Simulation summary

Li2CuClBr2 [P3m1] by DFT (LDA) → me* 0.35 m_0
ordered Sc0.25Al0.75N [Cm] by DFT-PBEsol → me* 0.31 m_0
Li2Al2SiGe3O12 [P1] by revTPSS → me* 0.42 m_0
ordered MgS0.5Se0.5 [P4/mmm], uniaxial strain ∥ [110]: +0.75% by DFT-PBEsol → me* 0.31 m_0